First-principles data

The (110) surface of TiNbMnRu (F-43m) (4.3 Å film) was studied in PBEsol+DMFT, where its computed band gap equals 0.0 eV. A thin (110)-oriented layer of ordered Zr0.5Ti0.5O2 (film thickness ca. 7 Å, Miller indices {100} in the underlying tetragonal lattice, S substitution at the outermost O positions) was studied in HSEsol, where its E_vac − E_CBM equals 5.6 eV.